Task: estimate the r²SCAN+rVV10 result for InSnSe (space group I4/mmm).
Answer: centre of gravity of the occupied Sn 5p states with respect to the Fermi energy -3.27 eV, 4p orbital population per Se atom (occupied states) 4.5 and centre of gravity of the occupied Se 4p states with respect to the Fermi energy -3.47 eV

Task: estimate the r²SCAN+rVV10 result for La₅SnTe₄ (space group I4/m, no. 87).
Answer: centre of gravity of the occupied Sn 5p states with respect to the Fermi energy -1.57 eV, 5s orbital population per Te atom (occupied states) 1.6, centre of gravity of the occupied Te 5s states with respect to the Fermi energy -12.15 eV, 5p orbital population per Te atom (occupied states) 4.4 and centre of gravity of the occupied Te 5p states with respect to the Fermi energy -3.90 eV

Q: What does r²SCAN+rVV10 give for CaLa4Sb5 (space group Immm)?
A: The centre of gravity of the occupied Sb 5p states with respect to the Fermi energy is -1.17 eV.

Task: estimate the r²SCAN+rVV10 result for KCeAgTe₄ (space group Pmmn, no. 59).
Answer: centre of gravity of the occupied Ce 4f states with respect to the Fermi energy -0.50 eV, 5s orbital population per Te atom (occupied states) 1.8, centre of gravity of the occupied Te 5s states with respect to the Fermi energy -11.08 eV, 5p orbital population per Te atom (occupied states) 4.4 and centre of gravity of the occupied Te 5p states with respect to the Fermi energy -2.65 eV

Q: What does r²SCAN+rVV10 give for HgGeSe (space group C2/m)?
A: The centre of gravity of the occupied Se 4p states with respect to the Fermi energy is -3.67 eV.

Q: What does r²SCAN give for HfTiCSb (space group P6₃mc, no. 186)?
A: The centre of gravity of the occupied Sb 5s states with respect to the Fermi energy is -10.03 eV, the 5p orbital population per Sb atom (occupied states) is 3.5 and the centre of gravity of the occupied Sb 5p states with respect to the Fermi energy is -3.70 eV.

Task: estimate the r²SCAN result for Cu₃Ga₇Se₁₂ (space group Cm, no. 8).
Answer: centre of gravity of the occupied Se 4p states with respect to the Fermi energy -4.21 eV

Q: What does r²SCAN+rVV10 give for La₆SbAs₂Te₃ (space group C2/m, no. 12)?
A: The centre of gravity of the occupied Sb 5p states with respect to the Fermi energy is -2.37 eV, the 4s orbital population per As atom (occupied states) is 1.5, the centre of gravity of the occupied As 4s states with respect to the Fermi energy is -10.60 eV, the 4p orbital population per As atom (occupied states) is 3.8, the centre of gravity of the occupied As 4p states with respect to the Fermi energy is -2.63 eV and the 5s orbital population per Te atom (occupied states) is 1.6.

Q: What does r²SCAN+rVV10 give for Tl₂AgCuSe₄ (space group I4̄, no. 82)?
A: The centre of gravity of the occupied Cu 3d states with respect to the Fermi energy is -2.11 eV, the 4p orbital population per Se atom (occupied states) is 4.6 and the centre of gravity of the occupied Se 4p states with respect to the Fermi energy is -3.18 eV.

Q: What does r²SCAN+rVV10 give for MgSnBi₂ (space group I4̄2d, no. 122)?
A: The centre of gravity of the occupied Bi 6p states with respect to the Fermi energy is -2.14 eV.

Q: What does r²SCAN give for YPdAs₂ (space group P4/nmm, no. 129)?
A: The centre of gravity of the occupied As 4p states with respect to the Fermi energy is -3.34 eV.

Q: What does r²SCAN+rVV10 give for ScSbTe (space group I4/mmm)?
A: The centre of gravity of the occupied Te 5s states with respect to the Fermi energy is -11.18 eV, the 5p orbital population per Te atom (occupied states) is 4.6 and the centre of gravity of the occupied Te 5p states with respect to the Fermi energy is -2.82 eV.